Crystal	Symmetry	System	Theory	Remark	Result
HfO₂ (hafnia)	Pca2₁	nitrogen-on-oxygen substitution paired with a fluorine-on-oxygen substitution, charge -1, spin 1/2, on the O site with 3 Hf at a mean 2.10 Å and the O site with 4 Hf at a mean 2.18 Å, about C1 symmetry, nucleus: N with 4 Hf at 2.09 to 2.20 Å, part of the defect, 4.64 Å from the atom with the most spin	PBEsol on HSE06 geometries	this charge is never the stable one; the electron may be partly the host's own	¹⁴N isotropic hyperfine coupling constant -0.04 MHz; ¹⁴N anisotropic hyperfine constant b (A∥ = a + 2b) 0.03 MHz; CQ(¹⁴N) 0.65 MHz; site spin magnetisation (Voronoi-cell integration) 0.000 electrons
beta-Si3N4	P63/m	Nb on Si's site, charge -1, spin 1, about Cs symmetry, nucleus: N with 2 Si at 1.69 Å and 1 Nb at 2.13 Å, 2.13 Å from the atom with the most spin	DD-PBE0 on HSE06 geometries	-	¹⁴N isotropic hyperfine coupling constant -3.86 MHz; ¹⁴N anisotropic hyperfine constant b (A∥ = a + 2b) -0.33 MHz; CQ(¹⁴N) -1.53 MHz; site spin magnetisation (Voronoi-cell integration) 0.068 electrons
wurtzite AlN	P63mc	Co on Al's site, charge -1, spin 3/2, about C3v symmetry, nucleus: N with 3 Al at 1.84 Å and 1 Co at 2.03 Å, 2.03 Å from the atom with the most spin	PBEsol on HSE06 geometries	-	¹⁴N isotropic hyperfine coupling constant 3.74 MHz; ¹⁴N anisotropic hyperfine constant b (A∥ = a + 2b) 1.10 MHz; CQ(¹⁴N) 0.60 MHz; site spin magnetisation (Voronoi-cell integration) 0.098 electrons
h-BN	P63/mmc	Al on B's site next to Be on B's site, at the measured lattice, charge +1, spin 1, about C1 symmetry, nucleus: N with 2 B at 1.42 Å and 1 Be at 1.55 Å, 2.54 Å from the atom with the most spin	PBEsol on HSE06 geometries	-	¹⁴N isotropic hyperfine coupling constant 4.50 MHz; ¹⁴N anisotropic hyperfine constant b (A∥ = a + 2b) 3.83 MHz; CQ(¹⁴N) -1.94 MHz; site spin magnetisation (Voronoi-cell integration) 0.167 electrons
wurtzite GaN	P63mc	B on Ga's site next to In on Ga's site, charge +1, spin 1/2, about C1 symmetry, nucleus: N with 4 Ga at 1.95 Å, 2.98 Å from the atom with the most spin	DD-PBE0 on HSE06 geometries	-	¹⁴N isotropic hyperfine coupling constant 3.90 MHz; ¹⁴N anisotropic hyperfine constant b (A∥ = a + 2b) 2.67 MHz; CQ(¹⁴N) 0.23 MHz; site spin magnetisation (Voronoi-cell integration) 0.046 electrons
4H-SiC	P63mc	N on C's site next to Si on C's site, 4H polytype, charge 0, spin 1/2, on the hexagonal site of C and the quasi-cubic site of C, about Cs symmetry, nucleus: N with 4 Si at 1.88 to 1.91 Å, part of the defect, 1.91 Å from the atom with the most spin	DD-PBE0 on HSE06 geometries	this charge is never the stable one	¹⁴N isotropic hyperfine coupling constant 85.1 MHz; ¹⁴N anisotropic hyperfine constant b (A∥ = a + 2b) 0.76 MHz; CQ(¹⁴N) -0.87 MHz; site spin magnetisation (Voronoi-cell integration) 0.058 electrons
Si2N2O	Cmc21	Co on Si's site, charge 0, spin 5/2, about C1 symmetry, nucleus: N with 2 Si at 1.71 to 1.72 Å and 1 Co at 1.84 Å, 1.84 Å from the atom with the most spin	DD-PBE0 on HSE06 geometries	-	¹⁴N isotropic hyperfine coupling constant 10.4 MHz; ¹⁴N anisotropic hyperfine constant b (A∥ = a + 2b) -2.16 MHz; site spin magnetisation (Voronoi-cell integration) 0.424 electrons
anatase (titania)	-	yttrium-on-titanium substitution paired with a nitrogen-on-oxygen substitution, charge +1, spin 1/2, about Cs symmetry, nucleus: N with 1 O at 1.34 Å, 2 Ti at 1.98 to 2.13 Å and 1 Y at 2.42 Å, part of the defect and with the most spin	DD-PBE0 on HSE06 geometries	-	¹⁴N isotropic hyperfine coupling constant 20.9 MHz; ¹⁴N anisotropic hyperfine constant b (A∥ = a + 2b) 34.4 MHz; site spin magnetisation (Voronoi-cell integration) 0.660 electrons
cubic yttria	Ia-3	nitrogen-on-oxygen substitution paired with a germanium-on-yttrium substitution, charge +3, spin 1/2, on the Y site with 6 O at a mean 2.28 Å, about C1 symmetry, nucleus: N with 1 O at 1.35 Å, 1 Ge at 1.90 Å and 1 Y at 3.13 Å, part of the defect and with the most spin	DFT-HSE06	-	¹⁴N isotropic hyperfine coupling constant 30.9 MHz; ¹⁴N anisotropic hyperfine constant b (A∥ = a + 2b) 36.9 MHz; CQ(¹⁴N) -4.31 MHz; nuclear quadrupole coupling asymmetry η 0.89; site spin magnetisation (Voronoi-cell integration) 0.721 electrons; s-orbital spin population in the atom's PAW sphere 0.020 electrons
ZrSiO₄ (zirconium orthosilicate)	I4₁/amd	phosphorus-on-silicon substitution paired with a nitrogen-on-oxygen substitution, charge +1, spin 1/2, about Cs symmetry, nucleus: N with 1 P at 1.63 Å and 2 Zr at 2.26 to 2.33 Å, part of the defect and with the most spin	r2SCAN on HSE06 geometries	in a test radical the isotropic part was over 25% off the all-electron value	¹⁴N isotropic hyperfine coupling constant 48.9 MHz; ¹⁴N anisotropic hyperfine constant b (A∥ = a + 2b) 38.1 MHz
HfSiO4	I41/amd	N on O's site next to Ti on Hf's site, charge 0, spin 1/2, about Cs symmetry, nucleus: N with 1 Si at 1.73 Å, 1 Ti at 2.06 Å and 1 Hf at 2.31 Å, part of the defect and with the most spin	r2SCAN on HSE06 geometries	in a test radical the isotropic part was over 25% off the all-electron value	¹⁴N isotropic hyperfine coupling constant 50.7 MHz; ¹⁴N anisotropic hyperfine constant b (A∥ = a + 2b) 38.4 MHz
hexagonal lanthana	-	nitrogen-on-oxygen substitution paired with a fluorine-on-oxygen substitution, charge -1, spin 1/2, on the O site with 6 La at a mean 2.73 Å and the O site with 4 La at a mean 2.39 Å, about Cs symmetry, nucleus: N with 4 La at 2.30 to 2.40 Å, part of the defect, 4.63 Å from the atom with the most spin	r2SCAN on HSE06 geometries	this charge is never the stable one; the defect's images may have set the spin's place; in a test radical the isotropic part was over 25% off the all-electron value	¹⁴N isotropic hyperfine coupling constant 1.63 MHz; ¹⁴N anisotropic hyperfine constant b (A∥ = a + 2b) 1.71 MHz
C (carbon)	Fd-3m	substitutional sulfur atom paired with a substitutional nitrogen atom, charge 0, spin 1/2, about Cs symmetry, nucleus: N with 3 C at 1.44 to 1.45 Å, part of the defect, 2.13 Å from the atom with the most spin	DD-PBE0 on HSE06 geometries	this charge is never the stable one	¹⁴N isotropic hyperfine coupling constant 0.37 MHz; ¹⁴N anisotropic hyperfine constant b (A∥ = a + 2b) 0.60 MHz; CQ(¹⁴N) -8.45 MHz; site spin magnetisation (Voronoi-cell integration) 0.016 electrons
monoclinic zirconium dioxide	-	nitrogen-on-oxygen substitution paired with a nitrogen-on-oxygen substitution, charge +2, spin 1, on the O site with 3 Zr at a mean 2.09 Å and the O site with 3 Zr at a mean 2.09 Å, about C1 symmetry, nucleus: N with 1 N at 1.26 Å and 3 Zr at 2.29 to 2.38 Å, part of the defect, 1.26 Å from the atom with the most spin	DD-PBE0 on HSE06 geometries	the ground state is unsure	¹⁴N isotropic hyperfine coupling constant 8.21 MHz; ¹⁴N anisotropic hyperfine constant b (A∥ = a + 2b) -9.46 MHz; CQ(¹⁴N) -1.46 MHz; site spin magnetisation (Voronoi-cell integration) 0.729 electrons